Within SevenNet-l3i5 (machine-learned potential), the BaNiS2(100) surface (P4/nmm) (film thickness 4.3 Å) is found to have a surface energy σ of 0.43 J/m^2.
The (11-20) surface of WC-type MoN (P-6m2) (8.5 Å film) was studied in rev-vdW-DF2, where its surface energy σ equals 2.35 J/m^2.
the zinc-blende magnesium selenide(110) surface (F-43m) (film thickness 10.5 Å) was studied in PBE+D3(BJ)+SOC (remark: doubtful: it includes the strain energy of another functional's geometry), where its surface energy σ equals 0.64 J/m^2.
Within r2SCAN, the dilithium cuprate(010) surface (Immm) (film thickness 3.7 Å) (remark: doubtful: it includes the strain energy of another functional's geometry) is found to have a surface energy σ of 0.68 J/m^2.